formula, symmetry, functional, result
Au5Mo3, "Pmm2, #25", r2SCAN meta-GGA, mean density of states in a window of roughly ±0.2 eV centred on EF 0.448 states/eV per atom
PbAg2Se3, "Cmc21, #36", DFT (PBEsol), formation energy from the elements -0.07 eV atom⁻¹
CsAsF4, C2, DFT (PBEsol), effective mass of electrons 1.51 m_e
Nb2Au2SeS5, "Cm, #8", DFT (PBEsol), atomic volume 18.2 Å³/atom